Computed values

RaAg2SnS4 (010) surface (space group I222), 7.2 Å thick; HSE06; calculated minimum vertical band gap 2.806 eV
Na2LiRhH6 (space group Fm-3m), (110) surface, 7.6 Å film; GW (G0W0 from r2SCAN); calculated minimum vertical band gap 5.281 eV
Pt2S2SeTe (space group P3m1), neutral Se vacancy defect (VSe) (site 1 of 2), 36-atom supercell, elemental reference states; r²SCAN (remark: doubtful: it includes the strain energy of another functional's geometry); ΔEf 1.76 eV
InAlBi2 (110) surface (space group I-42d), 9.3 Å thick; vdW-DF3-opt1 (remark: doubtful: it includes the strain energy of another functional's geometry); surface energy 0.45 J/m^2
InGaSSe (space group Pmn21), (100) surface, 3.9 Å film; r²SCAN; ionisation energy 5.98 eV
RhPt2Zn (space group Cmmm), neutral Pt vacancy defect (VPt), supercell of 32 atoms; r²SCAN; mean radial shift ⟨Δr⟩ of the defect's first neighbours (negative if inward) -0.054 angstrom; max. displacement of host atoms 0.075 angstrom
Sr3ZnPtO6 (space group R-3c), B substituting for Zn, 1 in 4; Hartree-Fock; net spin magnetisation per cell 1 Bohr magnetons; maximum site-projected spin moment 0.443 Bohr magnetons
Ge2Si3 (001) surface (space group C2/c), H-capped slab of thickness 9.3 Å; WC; CBM depth below vacuum 3.44 eV
YWN3 (space group Ama2), (010) surface, 14.5 Å film; vdW-DF-C09 (remark: doubtful: it includes the strain energy of another functional's geometry); surface energy 1.29 J/m^2
ZnReF6 (space group R-3); HSE06; calculated E_LUMO − E_HOMO 3.953 eV; maximum site-projected spin moment 1.815 Bohr magnetons
RhGaSe3 (space group P2_1/m); rVV10; cell volume per atom 23.5 Å^3/atom
NaAuO2 (space group P21/m), neutral O interstitial, 32-atom cell, from the pure elements; MACE-MPA-0 (machine-learned potential); ΔEf 0.93 eV
Ga4As3Sb (space group I-42m); HSE06; calculated largest spacing between adjacent energy levels near the Fermi level 1.014 eV; calculated E_LUMO − E_HOMO 1.014 eV [lab value: GaAs0.75Sb0.25 (alloy, F-43m): band gap = 1.08 eV (film, 300 K, photoemission)]
Zr2TiGa2 (101) surface (space group P4/mbm), 11.6 Å thick; HSE06; density of states within about 0.2 eV of the Fermi energy 0.433 states/eV per atom; degree of spin polarisation around EF -2.15 %; maximum site-projected spin moment 1.453 Bohr magnetons
manganese(II) fluorosulfate (MnS2O6F2) (space group P-3), two-dimensional crystal, 3 layers thick; rVV10 (remark: doubtful); conduction-band effective mass 7.16 m₀
K2Na2ThO4 (001) surface (space group C2/m), 21.3 Å thick; rMS-RPBEl; CBM depth below vacuum 0.79 eV
Fe5WSi4 (110) surface (space group P4/mmm), 7.7 Å thick; PBEsol; surface energy 2.59 J/m^2
Hf2Se3 (space group P-31c), neutral Hf self-interstitial (Hf_{i}), 40-atom simulation cell, Hf-rich chemical potentials; vdW-DF2; ΔEf 1.74 eV
KLaZr2O6 (space group I-42m); r²SCAN; hole eff. mass (directional harmonic avg.) 1.354 m₀
ScZrCo2 (space group Fm-3m); r²SCAN; cell volume per atom 16.0 Å^3/atom
ZrSnTe4 (110) surface (space group Imma), 8.4 Å thick; PBEsol; ionisation energy 5.24 eV
K2CdSnS4 (100) surface (space group I-4), 7.2 Å thick; PBEsol; calculated minimum vertical band gap 1.971 eV
InGa4AlSb6 (space group Cm), neutral Sb vacancy defect (VSb) (site 1 of 4), 36-atom supercell, elemental reference states; HSE06 (remark: doubtful: it includes the strain energy of another functional's geometry); ΔEf 3.00 eV
LaRh6In5 (space group Cmmm), neutral In vacancy defect (VIn) (site 3 of 3), supercell of 36 atoms; r²SCAN; mean radial shift ⟨Δr⟩ of the defect's first neighbours (negative if inward) 0.044 angstrom; max. displacement of host atoms 0.127 angstrom